Calculated properties

We ran r2SCAN meta-GGA on LiScNiSi in F-43m and found that its nearest neighbours (Li–Sc) is 2.57 Å, its nearest neighbours (Li–Si) is 2.57 Å and its nearest neighbours (Sc–Ni) is 2.57 Å.

We ran r2SCAN meta-GGA on NaTiSe4 in P21/c and found that its nearest neighbours (Se–Se) is 2.35 Å, its nearest neighbours (Ti–Se) is 2.39 Å and its nearest neighbours (Na–Se) is 2.99 Å.

When C26H28CoF2N4O10 in P-1 is calculated with r2SCAN+rVV10, the nearest neighbours (H–O) is 0.98 Å, the nearest neighbours (N–H) is 1.01 Å, the nearest neighbours (H–C) is 1.08 Å, the nearest neighbours (C–O) is 1.24 Å, the nearest neighbours (N–C) is 1.34 Å and the nearest neighbours (C–F) is 1.35 Å.

When La2Rh4Ge3Sb in P-4m2 is calculated with r2SCAN meta-GGA, the nearest neighbours (Rh–Ge) is 2.47 Å, the nearest neighbours (Rh–Sb) is 2.57 Å and the nearest neighbours (La–Rh) is 3.30 Å.

We ran r2SCAN meta-GGA on Pt5AgSi in P4/mmm and found that its nearest neighbours (Pt–Si) is 2.44 Å and its nearest neighbours (Pt–Ag) is 2.78 Å.

We ran r2SCAN meta-GGA on VWRu2 in P4/mmm and found that its nearest neighbours (V–Ru) is 2.52 Å and its nearest neighbours (W–Ru) is 2.79 Å.

When Sr3YS4 in Cmmm is calculated with r2SCAN+rVV10, the nearest neighbours (Y–S) is 2.82 Å and the nearest neighbours (Sr–S) is 2.93 Å.

We ran r2SCAN meta-GGA on Y3Ga3AlGe2 in P-62m and found that its nearest neighbours (Ga–Al) is 2.71 Å, its nearest neighbours (Ga–Ge) is 2.75 Å and its nearest neighbours (Y–Al) is 2.90 Å.

When RbCuCl2 in R-3m is calculated with r2SCAN+rVV10, the nearest neighbours (Cu–Cl) is 2.09 Å and the nearest neighbours (Rb–Cl) is 3.25 Å.

We ran r2SCAN meta-GGA on Ca3AgSi3 in C2/m and found that its nearest neighbours (Si–Si) is 2.36 Å, its nearest neighbours (Ag–Si) is 2.61 Å and its nearest neighbours (Ca–Si) is 3.07 Å.

When Ba3Cu4Ga2 in C2/m is calculated with r2SCAN meta-GGA, the nearest neighbours (Cu–Ga) is 2.43 Å, the nearest neighbours (Cu–Cu) is 2.48 Å and the nearest neighbours (Ba–Cu) is 3.19 Å.

We ran r2SCAN+U on W4O4(PO4)5 in Cc and found that its nearest neighbours (P–O) is 1.50 Å and its nearest neighbours (W–O) is 1.68 Å.

We ran r2SCAN+U+rVV10 on MnFeBr6 in C2/c and found that its nearest neighbours (Fe–Br) is 2.46 Å and its nearest neighbours (Mn–Br) is 2.49 Å.

We ran r2SCAN+rVV10 on C6H4BrClO in P21/c and found that its nearest neighbours (H–O) is 0.99 Å, its nearest neighbours (C–H) is 1.08 Å, its nearest neighbours (C–O) is 1.37 Å, its nearest neighbours (C–C) is 1.38 Å, its nearest neighbours (C–Cl) is 1.73 Å and its nearest neighbours (C–Br) is 1.89 Å.

When TiPdCd in P4/nmm is calculated with r2SCAN meta-GGA, the nearest neighbours (Ti–Pd) is 2.66 Å and the nearest neighbours (Pd–Cd) is 2.88 Å.

We ran r2SCAN meta-GGA on LiRhTiO4 in Imma and found that its nearest neighbours (Ti–O) is 1.96 Å, its nearest neighbours (Li–O) is 1.97 Å and its nearest neighbours (Rh–O) is 2.05 Å.

We ran r2SCAN meta-GGA on Ba2Au2SnAs in P-6m2 and found that its nearest neighbours (Au–As) is 2.69 Å, its nearest neighbours (Au–Sn) is 2.69 Å and its nearest neighbours (Ba–Au) is 3.50 Å.

When ScHfAg6 in Pmm2 is calculated with r2SCAN meta-GGA, the nearest neighbours (Ag–Ag) is 2.87 Å, the nearest neighbours (Hf–Ag) is 2.89 Å and the nearest neighbours (Sc–Ag) is 2.89 Å.

When LiY(CN2)2 in Pbcn is calculated with r2SCAN meta-GGA, the nearest neighbours (C–N) is 1.22 Å, the nearest neighbours (Li–N) is 2.19 Å and the nearest neighbours (Y–N) is 2.32 Å.

When Ce2InBr8 in C2/m is calculated with r2SCAN+U, the nearest neighbours (In–Br) is 2.77 Å and the nearest neighbours (Ce–Br) is 2.91 Å.

When Li2FeCr(PO4)2 in P21/m is calculated with r2SCAN+U, the nearest neighbours (P–O) is 1.51 Å, the nearest neighbours (Li–O) is 2.02 Å, the nearest neighbours (Fe–O) is 2.07 Å and the nearest neighbours (Cr–O) is 2.09 Å.

We ran r2SCAN meta-GGA on Y2GeSi2 in Immm and found that its nearest neighbours (Si–Si) is 2.38 Å, its nearest neighbours (Ge–Si) is 2.75 Å and its nearest neighbours (Y–Si) is 2.98 Å.

When Ti6V2Mo in P-1 is calculated with r2SCAN meta-GGA, the nearest neighbours (Ti–Mo) is 2.54 Å, the nearest neighbours (V–V) is 2.64 Å and the nearest neighbours (Ti–V) is 2.66 Å.

We ran r2SCAN+rVV10 on C9H15F3O3 in P63 and found that its nearest neighbours (C–H) is 1.09 Å, its nearest neighbours (C–F) is 1.41 Å and its nearest neighbours (C–O) is 1.41 Å.

We ran r2SCAN meta-GGA on Fe2Ni8Ge in C2/m and found that its nearest neighbours (Fe–Ni) is 2.43 Å, its nearest neighbours (Ni–Ni) is 2.45 Å and its nearest neighbours (Ni–Ge) is 2.47 Å.

We ran r2SCAN+rVV10 on Fr4P2S6 in C2/m and found that its nearest neighbours (P–S) is 2.03 Å and its nearest neighbours (Fr–S) is 3.51 Å.

When La2YAl2 in P4/mbm is calculated with r2SCAN meta-GGA, the nearest neighbours (Al–Al) is 2.67 Å, the nearest neighbours (Y–Al) is 3.21 Å and the nearest neighbours (La–Al) is 3.35 Å.

When Y2CoZn in Amm2 is calculated with r2SCAN meta-GGA, the nearest neighbours (Co–Zn) is 2.61 Å, the nearest neighbours (Y–Zn) is 2.90 Å and the nearest neighbours (Y–Co) is 2.92 Å.

We ran r2SCAN meta-GGA on GdYO2Se in P3m1 and found that its nearest neighbours (Y–O) is 2.27 Å, its nearest neighbours (Gd–O) is 2.31 Å and its nearest neighbours (Y–Se) is 2.98 Å.

We ran r2SCAN meta-GGA on CoAsP in P21/c and found that its nearest neighbours (Co–P) is 2.19 Å and its nearest neighbours (As–P) is 2.35 Å.

When Ac2HgF8 in C2/m is calculated with r2SCAN meta-GGA, the nearest neighbours (Hg–F) is 2.17 Å and the nearest neighbours (Ac–F) is 2.47 Å.

We ran r2SCAN meta-GGA on Mn2Ni3Pt2 in C2/m and found that its nearest neighbours (Ni–Ni) is 2.55 Å, its nearest neighbours (Mn–Pt) is 2.59 Å and its nearest neighbours (Mn–Ni) is 2.60 Å.